Computed values

Mo(110), with half a layer of O in threefold hollows (2×1), surface Mo atom (bonded to 2 O and 10 Mo, and to O of the adsorbate; 1.1 Å below the adsorbate-free surface's top heavy atom) beside reacted SiMe3(OEt) (split into C3H9Si (on O) and C2H5O (on Mo)), coverage 0.89 per nm² / r2SCAN on r2SCAN+rVV10 geometries (remark: other products may be lower) / Mo Bader charge (ground state) 0.69 e / final-state partial charge on Mo from Bader analysis, including the charge of the core hole 0.25 e